First-principles data

HSE06 on r²SCAN geometries run on amorphous In-Ga-Zn-O (In:Ga:Zn = 2:1:1), O atom (bonded to 2 In and 2 Ga; 2.52 Å from the defect) at interstitial H (charge -1; as H on metal; nearest metals In at 1.9 Å, In at 2.0 Å, Ga at 3.2 Å, Ga at 3.3 Å and In at 3.3 Å) (remark: such values missed their lab check; a learned potential made the glass; usually not the lowest form at this charge) finished: NQCC C_Q for ¹⁷O = 4.36 MHz